Computed values

compound & space group & system & theory & remark & result \\
\hline
LaAg2Zn2 & - & (100)-oriented slab, approximately 8 Å thick, indexed in the ordered unit cell, with Hg on the outermost Ag sites & PBEsol & doubtful & density of states N(E) averaged over approximately E_F ± 0.2 eV 0.678 states/eV per atom \\
VPt & P4/mmm & - & r2SCAN+D3(BJ)-ATM & - & density of states N(E) averaged over approximately E_F ± 0.2 eV 0.609 states/eV per atom; average Fermi velocity 5.017 10⁵ m/s \\
hcp elemental tin & #194 & (0001) face, slab thickness = 10.7 Å & PBEsol & - & density of states N(E) averaged over approximately E_F ± 0.2 eV 0.603 states/eV per atom \\
La3Zn2Al & - & (110)-oriented slab, thickness: approx. 13 Å & r2SCAN & - & density of states N(E) averaged over approximately E_F ± 0.2 eV 0.790 states/eV per atom \\